{"formula": "aqueous Si–N bond cleavage in Si(NH2)3-NH2 (Si3N4 cluster model) by H2O with the assistance of NH3", "case": "3 added explicit waters, c(etchant) = 1 mol/L, along the associative path", "xc": "LC-ωPBE-D3(BJ)/SMD//B3LYP-D4", "remark": "this method missed its lab check", "free energy of the pre-reaction complex with respect to the isolated reactants at 25 °C [kJ mol⁻¹]": 15.1, "free-energy difference at 25 °C (first intermediate, an adduct, minus separated reactants) [kJ mol⁻¹]": 66.9, "G(INT2, adduct) − G(separated reactants) at 25 °C [kJ mol⁻¹]": -1.3, "Gibbs free energy of the third intermediate (adduct) relative to the separated reactants at 25 °C [kJ mol⁻¹]": -0.2, "Gibbs free energy of TS3 (Si-N bond cleavage) relative to the separated reactants at 25 °C [kJ mol⁻¹]": 2.6, "free energy of the product complex with respect to the isolated reactants at 25 °C [kJ mol⁻¹]": -48.1}
{"formula": "H2O on Ir(111) with 5.8 preadsorbed O atoms per nm²", "case": "1.03 nm² of surface per periodic cell", "xc": "rev-vdW-DF2", "Bader charge on the adsorbate (net) [e]": 0.13, "ΔΦ_ads [eV]": -0.60, "harmonic ν_max of the adsorbate [cm⁻¹]": 3597}
{"formula": "TiSi2", "sg": "Fddd", "case": "B trapped at a vacancy of Si, B next to 3 Si and 3 Ti", "xc": "r2SCAN", "B Bader charge [e]": -1.79, "boron atomic volume V from Bader partitioning [Å^3]": 14.9}
{"formula": "CH2C(ads) → CHC(ads) + H(ads) on ε-TaN(10-11) (N termination)", "xc": "harmonic transition-state theory on optB88-vdW//rev-vdW-DF2", "remark": "the same calculation in rev-vdW-DF2 missed its lab check on barriers", "log10 of the forward rate constant in s⁻¹ at 200 °C": 6.9, "log10 of the forward rate constant in s⁻¹ at 300 °C": 7.9, "log10 of the forward rate constant in s⁻¹ at 400 °C": 8.7, "lg(k_rev/s⁻¹) at 300 °C, site-normalised, unit coverages": 3.7}
{"formula": "gas-phase reaction Zr(NMe2)3(OEt) → ZrH(NMe2)3 + MeCHO", "xc": "transition-state theory on CCSD(T)//PBE0-D3(BJ)", "remark": "not checked against measurements; the saddle lies below the separated products", "log10 of the HPL rate constant k∞ in s⁻¹ at 200 °C": -10.6, "log10 of the HPL rate constant k∞ in s⁻¹ at 300 °C": -6.5, "log10 of the HPL rate constant k∞ in s⁻¹ at 400 °C": -3.5}
{"formula": "anatase TiO2 with 1 Mg for Ti and 2 Sb for Ti in 8 formula units", "case": "lowest arrangement found, stress-free", "xc": "HSE06 on r²SCAN+rVV10 geometries", "remark": "the same calculation in r2SCAN+rVV10 missed its lab check; these methods wrongly put other TiO2 phases below rutile", "ΔE vs. rutile [meV per formula unit]": 21.0}
{"formula": "amorphous indium gallium zinc oxide (In:Ga:Zn = 1:1:2 in atomic ratio) with interstitial hydrogen", "case": "162-atom model no. 6", "xc": "r²SCAN + transition-state theory", "remark": "a learned potential made the glass; the activation energy is too high, to judge by measurements", "E_a(D) of the defect (q = +1, 100–400 °C) [eV]": 1.18, "lg(D_0 / cm² s⁻¹), charge state +1, Arrhenius fit over 100–400 °C": -1.9}
{"formula": "vapor-phase conversion of Co(CO)3 into CoH(OH)(CO)3 via H2O oxidative addition", "xc": "PW6B95-D3(BJ)//ωB97X-D3(BJ)", "remark": "the same calculation in ωB97M-V missed its lab check on transition metals' reaction enthalpies", "enthalpy of reaction at 298 K [kJ mol⁻¹]": 47.1}